- bare monoclinic ZrO2(-111), N atom (bonded to N and O) of intact adsorbed N2O, coverage 0.75 per nm²: r2SCAN+rVV10 N-N bond distance 1.12 Å, N–O bond length 1.19 Å, height above the topmost non-hydrogen atom of the adsorbate-free surface 1.9 Å
- gallium nitride, aluminum-nitrogen pair (Al_{Ga}–N_{i}), defect charge +1, Cs point symmetry: RPBE at r2SCAN's lattice N–N bond length at the defect 1.275 Å, ⟨d(Al–N)⟩ over 4 N neighbors of the defect Al 1.867 Å